the reaction ScCl* → Sc* + Cl* on Al/Sc-terminated Al3Sc(111) by rev-vdW-DF2 (remark: the saddle has no imaginary mode on a rigid slab) -> Sc-Cl distance in the transition state (breaking bond) 4.44 Å, net Bader charge on the adsorbate in the transition state 0.07 e, zero-point correction to the forward barrier -0.01 eV